Ni3Se2(10-11) [R32] covered by Al(100) [Fm-3m] by r2SCAN+rVV10 => work of separation 1.63 J/m², shortest distance across 2.32 Å, contact potential -0.271 eV
KTbS2(0001) [R-3m] covered by Au(111) [Fm-3m], coincidence cell 3 by r2SCAN+rVV10 (remark: this method failed a lab check: work of separation) => work of separation 0.416 J/m²
Au(111) [Fm-3m] covered by Cr2AlC(0001) [P6_3/mmc], coincidence cell 2 by r2SCAN+rVV10 => work of separation 3.64 J/m², shortest distance across 2.54 Å, contact potential -0.524 eV
Cu2GeS3(010) [Cc] covered by In(001) [I4/mmm] by r2SCAN+rVV10 (remark: this method failed a lab check: work of separation) => work of separation 0.857 J/m²